Calculated properties

[r2SCAN+rVV10] film of TaB(010) on ZrB₁₂(100): interfacial work of separation = 4.92 J m⁻², minimum distance across the interface d_min = 1.88 Å, contact potential Vc = -0.99 eV
[r2SCAN+rVV10 with HSE06 band edges] SrS₂(001) deposited on CaTe(100): Ev(SrS₂) - Ev(CaTe) = -1.14 eV, Ec(SrS₂) - Ec(CaTe) = -0.79 eV